DFT results

Within HSE06@PBE, LiAlTe2 (space group R-3m) is found to have a calculated smallest direct gap of 1.229 eV. Within PET-OMAD-S (machine-learned potential), BaAl2Si2 (space group Pnma) (-1.5% biaxial strain parallel to (001)) is found to have an energy relative to the unstrained cell of 3.444 meV/atom and a mean in-plane stress, positive in tension of -1.639 GPa. Within PBEsol, PdNiIn3 (space group P3m1) (+1.5% strain applied along the [0001] axis) is found to have a lattice constant a of 4.422 Å, a lattice constant c of 5.507 Å, a density of 9.075 g/cm³, a mean distance to the nearest neighbour of 2.697 Å, a shortest distance from In to its first shell of neighbours of 2.637 Å and a longest distance from In to its first shell of neighbours of 3.312 Å. Ag (space group R-3m) (at 4 GPa) was studied in r²SCAN, where its density of states within about 0.2 eV of the Fermi level equals 0.265 states/eV per atom and its mean Fermi velocity equals 13.66 10⁵ m/s.